Calculated properties

## monoclinic ZrO2 [P21/c], vacancy of O next to a vacancy of Zr, charge -3, spin 1/2, on the O site with 3 Zr at a mean 2.09 Å, about C1 symmetry, nucleus: Zr with 7 O at 2.06 to 2.28 Å, 3.39 Å from the atom with the most spin
DD-PBE0 on HSE06 geometries results
remark: not checked against measurements
quadrupole coupling eQVzz/h of ⁹¹Zr: -25.9 MHz